crystal & symmetry & method & result & lab value \\
\hline
HfSe3 & P21/m & vdW-DF-cx & density 7.56 g/cm³; energy above competing phases -38 meV/atom; states at Fermi level 0.17 per eV per atom & - \\
LaThRu2 & Pm-3m & r2SCAN+rVV10 & density 10.72 g/cm³; cohesive energy 6.23 eV/atom; states at Fermi level 0.58 per eV per atom & - \\
LaRhBi & Pnma & r2SCAN+rVV10 & density 10.25 g/cm³; energy above competing phases 9 meV/atom; cohesive energy 5.07 eV/atom; states at Fermi level 0.87 per eV per atom & - \\
TlBiSb$_2$O$_8$ & C2 & r2SCAN+rVV10 & density 8.18 g/cm³; energy above competing phases 78 meV/atom; cohesive energy 4.15 eV/atom & - \\
CoBe$_2$ & I4/mmm & DFT (PBE) & density 5.04 g/cm³; energy above competing phases 1 meV/atom; cohesive energy 4.43 eV/atom; states at Fermi level 0.32 per eV per atom & - \\
perovskite gadolinium orthogallate & - & DFT (r2SCAN) & density 8.14 g/cm³; energy above competing phases 24 meV/atom; cohesive energy 6.01 eV/atom & - \\
cubic perovskite strontium zirconium oxide & - & r2SCAN+rVV10 & density 5.32 g/cm³; energy above competing phases 54 meV/atom; cohesive energy 6.89 eV/atom & density 5.48 g/cm³ (cubic perovskite, pycnometry) \\
Sr2CoMnO6 & P4/mmm & r2SCAN+U & density 5.71 g/cm³; energy above competing phases 66 meV/atom; states at Fermi level 0.30 per eV per atom & - \\
TiV2Ru5Ge2 & P4/mbm & DFT (r2SCAN) & density 9.03 g/cm³; energy above competing phases 419 meV/atom; cohesive energy 5.45 eV/atom; states at Fermi level 0.50 per eV per atom & - \\
chalcopyrite zinc germanium diarsenide & I$\bar{4}$2d & r2SCAN+D4 & density 5.37 g/cm³; energy above competing phases -64 meV/atom & density 5.325 g/cm³ (chalcopyrite, 298 K, X-ray) \\
La$_2$BiI$_2$ & P$\bar{3}$m1 & rev-vdW-DF2 & density 6.18 g/cm³; energy above competing phases -7 meV/atom; states at Fermi level 0.44 per eV per atom & - \\
SmPaO$_4$ & P4/mmm & DFT (r2SCAN) & density 9.24 g/cm³; energy above competing phases 16 meV/atom & - \\